Simulation summary

compound & symmetry & system & theory & remark & result \\
\hline
O segregated at the Σ9 (114)[1$\bar{1}$0] symmetric tilt grain boundary in fcc Rh & - & solute at its minimum-energy site, area per solute 1.23 nm² & r2SCAN & - & shortest O-Rh distance from the solute 1.94 Å; net atomic charge of the O solute (Bader) -0.86 e; Voronoi volume V$_V$ of solute O 10.8 Å3 \\
bare (111)-oriented copper surface & - & ordered monolayer of the phosphonic acid C18H39O3P (R-PO(OH)2 → RPO3* + H2, R = octadecyl), 3.64 × 10¹⁴ molecules/cm², 1 per cell & BEEF-vdW on rev-vdW-DF2 geometries & not checked against measurements & ΔE$_{rxn}$ per molecule (vs uncoated surface + gas, negative if favourable) -0.96 eV; work function of the bare surface 4.98 eV \\
glassy Ga$_2$O$_3$ & - & O atom (bonded to 4 Ga; 3.14 Å from the defect) at an O vacancy holding one H (charge +1; as H on metal; the missing O was bonded to 3 Ga; nearest metals Ga at 1.9 Å, Ga at 2.2 Å, Ga at 2.3 Å, Ga at 3.3 Å and Ga at 3.7 Å) & HSE06 on r2SCAN geometries & such values missed their lab check; a learned potential made the glass & ¹⁷O quadrupole coupling C_Q (eQV_zz/h) 2.40 MHz \\
wz-GaN:Be,Si with 8.33% Be and 8.33% Si as percentages of all cation sites & - & zero pressure, one Ga$_{40}$Be$_4$Si$_4$N$_{48}$ SQS & r2SCAN+rVV10 & - & mean BEC of N perpendicular to c -2.61 e; mean Z*$_{33}$ of N (3 ∥ c) -2.73 e \\
InP (indium phosphide) & F$\bar{4}$3m, #216 & In-site B impurity at the Lomer edge dislocation with P core, Burgers vector 1/2⟨110⟩, line along ⟨110⟩, glide plane (001), core structure: 5/7 ring, one defect per 16.7 Å of line & r2SCAN & the crystal between the cell's cores is strongly sheared & B nearest-neighbour distance at the dislocation core (q = 0) 2.02 Å; q_Löwdin(B) at the dislocation core, defect charge q = 0 -0.40 e; lowest-energy site to core center distance (q = 0) 4.7 Å; excess Voronoi volume of its most stable site in the clean dislocation core, for charge state 0 -8.1 % \\
gas-phase dissociation i-C3F7⁻ → CF3CCF3⁻ + F & - & parent molecule: heptafluoroisopropyl radical & ωB97M-V//ωB97X-D3(BJ) & not checked against measurements & dissociation energy at 0 K 4.66 eV \\
bilayer of α-In2Se3 (fourfold side down) on α-In2Se3 (fourfold side up) midway between AcBbA BcCaB and AcBbA CaAbC stacking & - & under -1% biaxial strain, stacking listed bottom to top, anions in uppercase & optB86b-vdW & not checked against measurements; a layer's own planes slip at some shifts, so it may keep its form only by symmetry; sensitive to the choice of valence shells & stacking energy relative to AcBbA BcCaB 19.45 meV per unit cell; d$_{int}$ (distance between the layers' facing atomic planes) 3.187 Å \\
beta-Si$_3$N$_4$ & - & O dopant on a N site, N site with 3 Si ligands, mean bond length 1.74 Å, net spin moment 1 μB when the charge is -2 and 0 μB when it is -3, metastable geometry at charge -2 & DD-r2SCAN & it has rearranged away from the named sites; one charge is never the lowest (negative U); such barriers missed their lab check, and real ones can be far lower & classical barrier for electron capture at charge state -2 (configuration-coordinate diagram) 0.75 eV; ΔE$_b$ for e⁻ capture (Marcus), initial charge state -2 0.70 eV \\
Ta(HN(CH3)2)(N(CH3)2)4(NH2) adsorbed on N-terminated ε-TaN(10-11) & - & - & rev-vdW-DF2 & this method missed its lab check & formation energy (reference phases: Ta(s), CH$_4$(g), NH$_3$(g), H$_2$(g)) 5.40 eV \\
W (110), bare & - & tetrakis(dimethylamido)hafnium adsorbed on a full inhibitor layer of acetylacetone (enol) (bound by Hacac → C5H7O2* + ½ H2; 2.7 per nm²), simulation cell cross-section 1.48 nm² & transition-state theory on optB88-vdW//r2SCAN+rVV10 & not checked against measurements; with estimated vibrations & Arrhenius E$_{des}$ for intact molecular desorption at 250 °C 0.82 eV; log10 of the first-order rate constant for molecular desorption in s⁻¹ at 150 °C 9.3; log10 of the first-order rate constant for molecular desorption in s⁻¹ at 250 °C 11.2; log10 of the first-order rate constant for molecular desorption in s⁻¹ at 350 °C 12.5 \\
GeSe$_2$ with an amorphous structure & - & reaction Se-Se + HF → Se-F + H-Se of one molecule with one Se-Se bond, at one 2.41 Å bond picked for a low transition state and for a low product, with the attacked Se bonded to 1 Ge and 1 Se, and the leaving Se to 1 Ge and 1 Se at an angle of 86° to the bond, at the transition state & r2SCAN+rVV10 & a learned potential made the glass & Bader atomic charge Q of the attacked selenium centre 0.06 e; QTAIM charge of the leaving Se atom -0.48 e; Bader effective charge of the F atom originating from the molecule -0.69 e; Bader effective charge of the H atom that undergoes transfer 0.29 e \\
SiH$_2$(CH$_3$)$_2$ adsorbate on Mo(110) & - & - & RPBE//rev-vdW-DF2 & the same calculation in rev-vdW-DF2 missed its lab check; some starts fell apart, so it may be short-lived & adsorption energy E$_{ads}$ (negative = bound) -1.16 eV; formation energy E$_f$ with respect to gaseous CH$_4$, SiH$_4$ and H$_2$ -0.51 eV \\